Calculated properties

the reaction Ru(CH2CHCHCH2)(CO)3* → Ru(CH2CHCHCH2)(CO)2* + CO* on Ru(0001) precovered with 10.1 O per nm², 1.59 nm² cell by rev-vdW-DF2 (remark: this method missed its lab check on clean surfaces' barriers; the barrier may be too high, as the path starts above the reactants' lowest state; the saddle has no imaginary mode on a rigid slab) => TS energy vs. gas-phase reactant -1.10 eV
O vacancy with one H inside, in amorphous InLaO (cation ratio In:La = 5:1), charge +1, H coordinated by In at 1.78 Å and La at 2.78 Å, nearest-neighbour O of H at 2.80 Å by r2SCAN (remark: a learned potential made the glass; this method's wavenumbers just missed their lab check) => maximum harmonic vibrational wavenumber of H 1514 cm-1, QB(H) -0.44 e
reaction Al(CH3CH(CH2)CH3)3Cl* + ZrCp2Cl* → Zr(CH3CH(CH2)CH3)Cp2Cl* + Al(CH3CH(CH2)CH3)2Cl* on Al-terminated D023-ZrAl3(110) by harmonic transition-state theory on rev-vdW-DF2 (remark: this method missed its lab check on barriers; a much lower path may exist; only an estimate, as no saddle converged) => log10 of the forward rate constant in site⁻¹ s⁻¹ at 200 °C and unit coverages -6.5, log10 of the forward rate constant in site⁻¹ s⁻¹ at 300 °C and unit coverages -3.2, log10 of the forward rate constant in site⁻¹ s⁻¹ at 400 °C and unit coverages -0.8, log10 of the reverse reaction rate per site in s⁻¹ at unit coverages and 300 °C -1.0
fivefold site of ScF3(100), ligand transfer F* + BCl3 → Cl* + BFCl2, which hands Cl to a top Sc atom (originally bonded to 5 F; already with 2 Cl in place of as many F), 1.62 nm² slab cell by r2SCAN+rVV10 (remark: other bonds change too) => change in zero-point energy from the separated reactants to the separated products 0.02 eV
ordered ZnSe0.25S0.75 [P-43m], iridium at the zinc position, ordered phase of the alloy by DD-RSH-CAM => ZPL energy for electron capture by the +1 charge state 2.59 eV, reorganization energy for electron capture by the q = +1 defect 0.43 eV, average phonon energy for electron capture in charge state +1 33 meV, HR factor S, lower limit (e⁻ capture, charge state +1) 13.1, classical nonradiative multiphonon (NMP) barrier for electron capture in charge state +1 2.72 eV, luminescence peak if a centre of charge +1 captures an electron radiatively 2.16 eV
aqueous cleavage of the Si-Si bond of Si(OH)-Si at a corner of a ten-atom silicon cage capped with H, as on a (111) face (a cluster model of silicon), by OH⁻ with N(CH3)4⁺, 3 additional explicit water molecules, 1 M preassociated etchant, direct pathway without adduct formation by LC-ωPBE-D3(BJ)/SMD//B3LYP-D4 (remark: this method missed its lab check) => G_rel of the reactant complex (RC) at 25 °C, with the infinitely separated reactants set to zero -23.0 kJ/mol, ΔG‡ relative to separated reactants at 25 °C (TS1: Si–O forming, Si–Si breaking, H transfer) 50.8 kJ/mol, Gibbs free energy change from the separated reactants to the bond-cleaved intermediate bearing a new group on the central atom at 25 °C 18.5 kJ/mol, free energy of the hydrogen-transfer transition state TS2 with respect to the isolated reactants at 25 °C 28.6 kJ/mol, ΔG of the product complex vs. separated reactants (25 °C) -74.5 kJ/mol
Ni-Al compound NiAl [Pm-3m], Cl randomly substituted for Ni, 11.8 defects per 100 lattice sites, i.e. 24% of the Ni sublattice by r2SCAN on PBEsol geometries (remark: the lattice partly rebuilt itself on relaxing; a cell changed shape, which a film might not allow) => approximate Ni share of the projected DOS at the Fermi level 83 %, approximate Al share of the projected DOS at the Fermi level 13 %, approximate Cl share of the projected DOS at the Fermi level 4 %
transition state of the gas-phase abstraction Ru(CH2CHCH2)2(cod) + CH3 → Ru(cyclo[CH2CH2CHCHCH2CHCHCH])(CH2CHCH2)2 + CH4, doublet path; cod: 1,5-cyclooctadiene by ωB97X-D3(BJ) => magnitude of the imaginary vibrational frequency 1575 cm-1, Hirshfeld partial charge summed over the first reactant's atoms 0.03 e, net spin population on the first reactant fragment 0.45
SiCl3–H bond-breaking step SiHCl3* → SiCl3* + H* on Si-terminated t-MoSi2(112) with 8.1 CO nm⁻² preadsorbed, slab cell with a surface area of 1.24 nm² by rev-vdW-DF2 (remark: this method missed its lab check on clean surfaces' barriers; the surface itself rearranges; the layer rearranges into a lower form than its reference; an adsorbed state may be short-lived; the layer has a lower arrangement that the search missed; counts from the reactant's rearranged layer; the top may be too high, as its layer is in a higher form than the reactant's; may include a further rebuilding of the surface; only an estimate, as no saddle converged) => transition-state energy relative to the adsorbed reactant 0.66 eV
V2N [P-31m], B trapped at a vacancy of V, B next to 1 N, including the vacancy's formation, B taken from B2H6 with release of H2, removed V referred to the pure element by r2SCAN+rVV10 on rescaled r2SCAN geometries (remark: not checked against measurements) => solution energy without ZPE correction 3.19 eV, energy of solution corrected for zero-point vibrations using r2SCAN frequencies 2.85 eV
ligand-exchange pathway from IrH2F4 + AlH3 to IrH3F3 + AlH2F in the gas phase by ωB97X-D3(BJ) => length of the newly formed Al–F bond in the second product 1.66 Å, Mayer bond order between the newly bonded Al and F atoms in the second product 1.08, charge on the aluminum centre in the second product by Hirshfeld partitioning 0.61 e
B1 N1 [P63mc], hexagonal wurtzite, shear plane (0001), shear direction [1-100], cell otherwise free to deform by PBEsol (remark: the same calculation in r2SCAN missed its lab check; in r2SCAN an instability sets in before the peak; the crystal gives way abruptly) => ideal shear strength (first maximum of the true stress) 71.3 GPa
a-Ga-Zn-O (cation ratio Ga:Zn = 5:1), O atom (bonded to 2 Ga and 1 Zn at 1.83 to 1.97 Å) (the higher in coupling of 2 such), no defects, quench #7 by HSE06 on r2SCAN geometries (remark: such values missed their lab check; a learned potential made the glass) => ¹⁷O quadrupolar coupling constant C_Q 5.59 MHz
Ge-for-Al substitution at the (211) twin boundary in θ-CuAl2, 1 solute atom per 0.74 nm² by r2SCAN (remark: not checked against measurements) => Rice-Wang ΔW_sep per solute, most favorable free-surface site on either side of the fracture (< 0 embrittling) -0.40 eV, change in work of separation per area, solute in the most favourable surface site on either side of the fracture -0.09 J/m^2, FS segregation energy of the solute from a substitutional site in bulk CuAl2, minimum-energy site on either fracture surface (negative = bound) -0.42 eV
gas-phase oxidative addition Ir(EtCp)(CO) + HCl → IrH(EtCp)Cl(CO) by PBE0-D3(BJ)//ωB97X-D3(BJ) (remark: the same calculation in ωB97M-V missed its lab check on activation energies; strong spin-orbit coupling is left out) => enthalpic barrier at 298 K from infinitely separated reactants along the triplet reaction path 2.5 kJ/mol
α-BeO, platinum at an interstitial site by DD-RSH-CAM (remark: a lower state may be missing; spin-orbit coupling matters here, and is left out; less sure for a partly filled d or f shell; the host's gap may be too wide; this method missed its lab check) => charge-state transition level (+/0) referenced to the VBM 4.98 eV, charge-state transition level (+/0) under the CBM 6.68 eV, charge-state transition level (0/2-) referenced to the VBM 8.27 eV, charge-state transition level (0/2-) under the CBM 3.40 eV, charge-state transition level (2-/4-) referenced to the VBM 10.07 eV, charge-state transition level (2-/4-) under the CBM 1.59 eV
α-cristobalite SiO2(101) surface with 4.9 single silanol groups per nm², Ir atom (in C6H8Ir; bonded to 4 C, and to O of the surface) of the adsorbed product of the step O-H* + Ir(MeCp)(chd) → O-Ir(chd)* + MeCpH (chd = 1,3-cyclohexadiene), surface coverage 0.61 nm⁻² by r2SCAN ΔSCF on r2SCAN+rVV10 geometries (remark: not checked against measurements; the product may have lower forms; less sure for a transition metal in a compound) => core-level Ir 4f7/2 binding-energy shift (relative to Ir bonded to 9 C in gaseous Ir(MeCp)(chd)) 0.59 eV, initial-state part of the Ir 4f7/2 shift (relative to Ir bonded to 9 C in gaseous Ir(MeCp)(chd)) 0.87 eV, final-state (screening) part of the Ir 4f7/2 shift (relative to Ir bonded to 9 C in gaseous Ir(MeCp)(chd)) -0.28 eV
SiC [F-43m], As on Si's site at the Si core of the 90° Shockley partial, Burgers vector 1/6⟨112⟩, line along ⟨110⟩, glide plane (111), core structure: glide set, with the double-period reconstruction, one defect per 12.3 Å of line by HSE06 on r2SCAN geometries (remark: not checked against measurements) => stable q (core site, EF − EV = Eg/2) 1 e, thermodynamically stable defect charge state in bulk, midgap Fermi level 1 e
amorphous-phase GeSe, reaction Ge-Se + HCl → Ge-Cl + H-Se of one molecule with one Ge-Se bond, one typical site, bond length 2.4 Å, attacked Ge bound to 2 Se and 2 Ge, leaving Se bound to 2 Ge with a bond angle of 96° by r2SCAN+rVV10 (remark: a learned potential made the glass; other bonds change too; the highest of 2 saddles; rough, as the saddle's unstable mode wasn't resolved; the attacked bond doesn't fully break) => ZPE of the transition state minus that of the free gas and the empty glass 0.03 eV
α-Al2O3, carbon at the oxygen position neighboring copper at an interstitial site, charge -1, atom: Al with 5 O at 1.84 to 2.30 Å and 1 C at 1.86 Å, 1.9 Å from the defect by HSE06 ΔSCF on r2SCAN geometries (remark: such values missed their lab check, which had only other elements) => Al 2p core-level shift relative to the perfect crystal -1.68 eV
clean Cu(100), ordered monolayer of the phosphonic acid C11H26NO3P (R-PO(OH)2 → RPO3H* + ½ H2, R = 11-aminoundecyl), molecules packed at 5.26 per nm², 2 to a cell by BEEF-vdW on rev-vdW-DF2 geometries (remark: this kind of calculation missed its lab check; such changes were mostly too negative; a proton has passed between the heads, so the equation gives their average form) => work function change upon coating -0.79 eV
β-Si3N4(0001) (NH2: 6.0/nm², NH: 6.0/nm²), reaction N-Ta(NH2)2(NMe2)2* + NH3 → N-Ta(NH2)3(NMe2)* + HNMe2 (co-reactant's ligand exchange; following N-H* + Ta(NMe2)5 → N-Ta(NMe2)4* + HNMe2 and then N-Ta(NMe2)4* + NH3 → N-Ta(NH2)(NMe2)3* + HNMe2 and then N-Ta(NH2)(NMe2)3* + NH3 → N-Ta(NH2)2(NMe2)2* + HNMe2; the grafted Ta is bonded to one NH of the surface), A_cell = 1.50 nm² by r2SCAN+rVV10 (remark: charges from the smooth valence density) => Bader charge on the reacting Ta atom in the transition state 2.70 e, Bader charge on the reacting H atom in the transition state 0.50 e
SiH(CH3)(OCH3)2 + CH3OH → SiH(OCH3)3 + CH4 protolysis transition state in the gas phase, along the singlet reaction coordinate by ωB97X-D3(BJ) => magnitude of the imaginary vibrational frequency 1270 cm-1, length of the extra silicon-hydrogen bond connecting the two reaction partners 1.84 Å, Mayer bond order (MBO) of the additional Si–H bond linking the reactants 0.15, Hirshfeld partial charge summed over the first reactant's atoms -0.11 e
the gas-phase ligand exchange MoO2(acac)2 + SiH3N(CH3)2 → MoO2(N(CH3)2)(acac) + SiH3OC(CH3)(CHC(CH3)(O)), acac: acetylacetonate by transition-state theory with Eckart tunneling on ωB97M-V//ωB97X-D3(BJ) (remark: not checked against measurements) => common logarithm of the high-pressure limiting rate coefficient in cm³ molecule⁻¹ s⁻¹ at 100 °C -27.3, common logarithm of the high-pressure limiting rate coefficient in cm³ molecule⁻¹ s⁻¹ at 200 °C -25.2, common logarithm of the high-pressure limiting rate coefficient in cm³ molecule⁻¹ s⁻¹ at 300 °C -23.8, common logarithm of the high-pressure limiting rate coefficient in cm³ molecule⁻¹ s⁻¹ at 400 °C -22.8
short-circuited TiN(111)/Hf0.5Zr0.5O2(001)/TiN(111) capacitor with a polar Pca2_1 film and Ti-terminated electrodes, 8 cation planes thick, ordered alloy, rock-salt TiN strained to fit the film, abrupt single-domain model, polarization counted from cubic fluorite, polarized from bottom to top, with one added H atom between cation planes 2 and 3 from the bottom, one per 79 Å², neutral cell, planes counted from the interface that the polarization points away from by r2SCAN+rVV10 (remark: not checked against measurements; the defect may be spread over several sites; the film became distorted at an interface) => mean Bader charge per cation in cation plane 1 2.23 e, mean Bader charge per cation in cation plane 2 2.65 e, mean Bader charge per cation in cation plane 3 2.66 e, mean Bader charge per cation in cation plane 4 2.67 e, mean Bader charge per cation in cation plane 5 2.67 e, mean Bader charge per cation in cation plane 6 2.63 e
decomposition of SiH2Cl2* to SiHCl2* + H* over silicon-terminated NiSi2(111) with preadsorbed chlorine (8.7 atoms/nm²), slab cell with a surface area of 1.15 nm² by RPBE//rev-vdW-DF2 (remark: not checked against measurements; the surface itself rearranges; an adsorbed state may be short-lived) => reaction energy with each species adsorbed separately 1.87 eV
In-Ga-Zn oxide (amorphous, 3:1:1 metal atomic ratio), Ga atom (bonded to 4 O; 3.75 Å from the defect) at an O vacancy (charge +2; the missing O was bonded to 3 In and 1 Zn; nearest metals Zn at 2.1 Å, In at 2.3 Å, In at 2.4 Å, In at 2.6 Å and Ga at 3.8 Å) by r2SCAN (remark: not checked against measurements; a learned potential made the glass; without the cell's charged background, about 0.2 eV higher per unit of positive charge; with the core hole its sign may differ) => Ga 1s BE shift (initial state only) vs. mean Ga BE of the defect-free film 0.39 eV, Ga 1s binding energy shift in the initial-state approximation, relative to the same atom without the defect 0.57 eV
gas-phase protolysis Pt(MeCp)(CH3)Cl2 + HCl → Pt(MeCp)Cl3 + CH4 by ωB97X-D3(BJ) => newly formed Pt–Cl bond distance in product 1 2.31 Å, Mayer bond order between the newly bonded Pt and Cl atoms in the first product 0.82, Hirshfeld charge of Pt in the first product 0.52 e, length of the newly formed H–C bond in the second product 1.10 Å, Mayer bond order between the newly bonded H and C atoms in the second product 1.00
rutile-structured GeO2 (110) surface without adsorbates, etch step HF(g) → F (on 1 Ge) + H (on 1 O) (HF splitting its H-F bond, starting over Ge and O), A_cell = 1.07 nm² by rev-vdW-DF2//r2SCAN+rVV10 (remark: not checked against measurements; sensitive to the slab's thickness) => reaction energy ΔEr (product relative to isolated reactants) -1.65 eV
ZrB2 (zirconium boride) [P6/mmm], vacancy-assisted scandium migration, substituting for Zr, as a complex with a vacant Zr site by optB86b-vdW on r2SCAN geometries (remark: the same calculation in r2SCAN missed its lab check; may not be converged with the cell's size) => activation energy for diffusion with a frozen-in vacancy concentration 6.02 eV
a-In-Ga-O (cation ratio In:Ga = 1:1), nearest metal to an H on metal at an O vacancy holding one H (charge -1; with two electrons trapped on metals) by LAK on r2SCAN geometries (remark: such values missed their lab check, which had only other elements; a learned potential made the glass; most sites may ionize in a larger cell; some sites aren't minima in HSE06; most sites are probably less stable than at charge +1) => 12-site mean of the magnitude of C_Q = eQV_zz/h for In-115 where the atom in question is In 273 MHz, ¹¹⁵In nuclear quadrupole coupling constant C_Q (absolute value, minimum over 12 indium sites) 112 MHz, max abs(C_Q) for ¹¹⁵In over 12 sites where that atom is In 437 MHz, ¹¹⁵In C_Q magnitude std. dev. (1σ, 12 In sites) 100 MHz, ¹¹⁵In NQCC magnitude abs(C_Q), averaged over the 9 sites where it is bonded to 4 O and 1 H 297 MHz, ¹¹⁵In NQCC magnitude abs(C_Q), averaged over the 3 sites where it is bonded to 5 O and 1 H 199 MHz
clean C54-TiSi2(001) slab, Cl atom (bonded to Mo) of intact adsorbed MoCl5, surface coverage 0.64 nm⁻² by RPBE ΔSCF on r2SCAN+rVV10 geometries (remark: not checked against measurements; the thin slab distorts; the surface is metastable, as it has a lower form; at best metastable, as a reacted form is lower; a charge-transfer final state, so the main line may lie higher) => BE(Cl 2p3/2) + Φ(adsorbate-free surface) − BE(Cl 2p3/2, Cl bonded to H in HCl gas) -6.56 eV